Simulation summary

- (110) Br3 Cs1 In1 surface (Fm-3m, #225), 8.0 Å thin film: DFT (PBEsol) valence band maximum below the vacuum level 5.70 eV
- (11-20) Au1 Mg1 P1 surface (P3m1, #156), 4.1 Å thin film: DFT (PBEsol) valence band maximum below the vacuum level 5.17 eV